DFT results

rVV10 run on ZrMoS3Te (space group P3m1) finished: lowest optical-branch frequency at the BZ center (negative for an imaginary mode) = 21.46 1/cm
r2SCAN meta-GGA run on Rb4KH5 (space group R-3m), -3% biaxial strain in the (0001) plane finished: total (electronic + ionic) dielectric constant = 7.0
WC run on tetragonal MgAg2SnSe4 (space group No. 111) finished: computed band gap = 0.00 eV
r2SCAN meta-GGA run on GaAl2NP2 (space group Imm2), at 6 GPa (remark: without LO-TO splitting) finished: top zone-centre optical mode = 747 1/cm
r2SCAN meta-GGA run on monoclinic La3N2S (space group No. 12) finished: near-Fermi-level density of states (DOS, window half-width ≈ 0.4 eV) = 0.252 states/eV per atom
GGA-PBEsol run on Ta4V2C3 (space group P3m1) finished: electrical resistivity at 300 K = 27.9 micro-ohm cm
r2SCAN meta-GGA run on rhombohedral Mg2Cd3SeTe4 (space group No. 160), +1.6% biaxial strain parallel to (10-10) finished: computed band gap = 0.97 eV
GGA-PBEsol run on tetragonal CsIF (space group No. 139) finished: atomic volume = 33.2 A^3/atom
HSE06 hybrid DFT run on Zr2CoRh (space group P4/mmm) (remark: without LO-TO splitting) finished: top zone-centre optical mode = 239 1/cm
r2SCAN meta-GGA run on Zn4SSe2Te (space group I-42m) (remark: without LO-TO splitting) finished: top zone-centre optical mode = 292 1/cm
GGA-PBEsol run on tetragonal CsCaP (space group No. 129), -1% biaxial strain parallel to (001) finished: total (electronic + ionic) dielectric constant = 12.5
B1WC run on In2GaAlSb4 (space group I-42m) finished: computed band gap = 0.73 eV
r2SCAN meta-GGA run on Ga2Al3P4As (space group Imm2), at 4 GPa finished: computed band gap = 1.75 eV
PET-OMAD-S (machine-learned potential) run on monoclinic BaScAuTe3 (space group No. 11) finished: atomic volume = 29.7 A^3/atom
HSE06 hybrid DFT run on chalcopyrite CuInSe2 (space group I-42d) finished: computed band gap = 0.85 eV; vs measured: band gap 1.0 eV (chalcopyrite, 298 K)
GGA-PBEsol run on L12 NiPt3 finished: near-Fermi-level density of states (DOS, window half-width ≈ 0.2 eV) = 1.590 states/eV per atom, mean carrier speed at the Fermi energy = 3.104 10⁵ m/s, electron spin polarization in an energy window around EF = -39.47 %, largest local spin magnetic moment μ_spin = 0.608 μB